Simulation summary

According to DFT-HSE06, vanadium replacing Si neighboring F replacing C in 4H-SiC (4H polytype, charge 0, spin 1, on the hexagonal site of Si and the quasi-cubic site of C, about Cs symmetry, nucleus: Si with 4 C at 1.87 to 1.90 Å, 3.16 Å from the atom with the most spin, mean of 2 alike) (remark: the isotropic part lacks core polarization) has a ²⁹Si Fermi contact term of -8.71 MHz and an anisotropic part b of the silicon-29 hyperfine interaction (where A∥ = a + 2b) of -0.68 MHz.